Computed values

When Mg2P2Se6 (R-3) is calculated with r2SCAN+rVV10, the enthalpy of formation is -0.7 eV per atom.

When Li4Be2CO2 (P-3m1) is calculated with r2SCAN, the enthalpy of formation is -1.3 eV per atom.

When Zr3TiAs4 (Pm-3m) is calculated with r2SCAN+rVV10, the enthalpy of formation is -1.2 eV per atom.

When KAuF6 (R-3m) is calculated with r2SCAN+rVV10, the enthalpy of formation is -1.7 eV per atom.

We ran r2SCAN+U on Rb3FeO4 (Fmm2) and found that its enthalpy of formation is -1.5 eV per atom.

When LuTeCl (C2/m) is calculated with vdW-DF-cx, the enthalpy of formation is -1.7 eV per atom.

When rock-salt CeO is calculated with PBE, the enthalpy of formation is -2.9 eV per atom.

We ran r2SCAN on Ni2Ga2Si (P3m1) and found that its enthalpy of formation is -0.4 eV per atom.

When AlSbO4 (Pnc2) is calculated with r2SCAN+rVV10, the enthalpy of formation is -2.4 eV per atom.

We ran r2SCAN on K2H2TeO5 (P-1) and found that its enthalpy of formation is -1.4 eV per atom.

We ran r2SCAN on NbP2 (Cmc21) and found that its enthalpy of formation is -0.7 eV per atom.

We ran r2SCAN on AcPd2Si2 (I4/mmm) and found that its enthalpy of formation is -0.9 eV per atom.